Mg3Nb2O8 (space group P2/c, no. 13) by PBE0 => total magnetic moment per atom 0.00 μ_B/atom
Be6BC2 (space group Immm) by r²SCAN => total magnetic moment per atom 0.00 μ_B/atom
InGe2Te (space group P-3m1, no. 164) by r²SCAN+rVV10 => total magnetic moment per atom 0.00 μ_B/atom
Mg6GeO8 (space group Fm-3m, no. 225) by HSE => total magnetic moment per atom 0.00 μ_B/atom
LuScSbTe (space group Pmma) by r²SCAN => total magnetic moment per atom 0.00 μ_B/atom
Ti3Mo4C7 (space group R3, no. 146) by r²SCAN => total magnetic moment per atom 0.00 μ_B/atom
LiIrSe2 (space group P-3m1, no. 164) by r²SCAN+rVV10 => total magnetic moment per atom 0.00 μ_B/atom
Sn2SbTe (space group R-3m, no. 166) by rev-vdW-DF2 => total magnetic moment per atom 0.00 μ_B/atom
BaRu2O8 (space group Fddd, no. 70) by r²SCAN (remark: the magnetic order is undecided) => total magnetic moment per atom 0.18 μ_B/atom
ZrRuOsSi (space group P4/nmm) by r²SCAN => total magnetic moment per atom 0.00 μ_B/atom
Sn2P2Se6 (space group R-3) by HSE => total magnetic moment per atom 0.00 μ_B/atom
Ba4SrFeW2O12 (space group P2/m, no. 10) by r²SCAN+U => total magnetic moment per atom 0.00 μ_B/atom
Cs3Mg3VW3O16 (space group R3c, no. 161) by r²SCAN+U => total magnetic moment per atom 0.00 μ_B/atom
HfSe5 (space group Cmcm) by rev-vdW-DF2 => total magnetic moment per atom 0.00 μ_B/atom
ordered Ga0.5Al0.5I2 (space group Pna21, no. 33) by r²SCAN => total magnetic moment per atom 0.00 μ_B/atom
Zn2Si7P2S (space group P-4m2, no. 115) by HSE => total magnetic moment per atom 0.00 μ_B/atom
Mg2GaAsN4 (space group I-4) by r²SCAN => total magnetic moment per atom 0.00 μ_B/atom
Li2MnSi2O6 (space group Fdd2) by r²SCAN+U => total magnetic moment per atom 0.00 μ_B/atom
KAuBiBr (space group P-3m1, no. 164) by r²SCAN => total magnetic moment per atom 0.00 μ_B/atom
Ti5Sb3 (space group P63/mcm) by r²SCAN => total magnetic moment per atom 0.21 μ_B/atom
Sr7YO8 (space group Fm-3m) by r²SCAN+rVV10 => total magnetic moment per atom 0.00 μ_B/atom
Hg2GeTe4 (space group I-42m) by r²SCAN+rVV10 => total magnetic moment per atom 0.00 μ_B/atom
ScZr7Ru (space group R3, no. 146) by r²SCAN => total magnetic moment per atom 0.00 μ_B/atom
Ca4HfTi3Si4O20 (space group P-1) by PBE0 => total magnetic moment per atom 0.00 μ_B/atom
rock-salt YN (space group Fm-3m) by HSE => total magnetic moment per atom 0.00 μ_B/atom
VAg4Au4 (space group I4/mmm) by r²SCAN => total magnetic moment per atom 0.00 μ_B/atom
Ni2GaAs (space group Pmc21) by r²SCAN => total magnetic moment per atom 0.00 μ_B/atom
CaHgTi2O6 (space group P42/nmc, no. 137) by r²SCAN => total magnetic moment per atom 0.00 μ_B/atom
BaSr3Zn4Sn19 (space group R3m, no. 160) by r²SCAN => total magnetic moment per atom 0.00 μ_B/atom
KGe2Si5Sb (space group R3m, no. 160) by r²SCAN+rVV10 => total magnetic moment per atom 0.00 μ_B/atom
MgGa2SiAs4 (space group I-42m) by HSE => total magnetic moment per atom 0.00 μ_B/atom
CuAlOTe (space group P4/nmm, no. 129) by r²SCAN+rVV10 (remark: the magnetic order is undecided) => total magnetic moment per atom 0.11 μ_B/atom